Cs2AcPu2O7 (space group P1); r²SCAN; electron effective mass m*: 15.00 m₀
Ni2 Sn1 Tb2 (space group No. 127); r²SCAN; Ni-site V_zz: 8.03 ×10²¹ V/m²; EFG asymmetry parameter η at the Ni site: 0.22; absolute value of the nuclear quadrupole coupling constant of nickel: 31.5 MHz; Ni NQR frequency ν_NQR (highest line): 15.9 MHz; Sn-site V_zz: 9.71 ×10²¹ V/m²; EFG asymmetry parameter η at the Sn site: 0.00
Cu4 Ni3 Y2 (space group No. 69); r²SCAN; electron occupation of the 4d subshell per yttrium atom: 2.4; occupied Y 4d band centre relative to E_F: -2.70 eV; electron occupation of the 3d subshell per nickel atom: 8.9; occupied Ni 3d band centre relative to E_F: -1.85 eV; electron occupation of the 3d subshell per copper atom: 9.7; occupied Cu 3d band centre relative to E_F: -3.20 eV
BaAg(SeO3)2 (space group C2/c); r²SCAN; Ag-site V_zz: 5.56 ×10²¹ V/m²; EFG asymmetry parameter η at the Ag site: 0.46; Ba-site V_zz: -8.06 ×10²¹ V/m²; EFG asymmetry parameter η at the Ba site: 0.26; absolute value of the nuclear quadrupole coupling constant of barium: 46.0 MHz; Ba NQR frequency ν_NQR (highest line): 23.3 MHz